First-principles data

r²SCAN with semicore states gives a Ga atom (bonded to 4 O at 1.80 to 1.93 Å) in low-density a-InGaZnO4 (ρ = 5.24 g/cm³) (defect-free, quenched sample 4) (remark: such values missed their lab check; a learned potential made the glass) a quadrupole coupling C_Q of ⁷¹Ga of 27.0 MHz.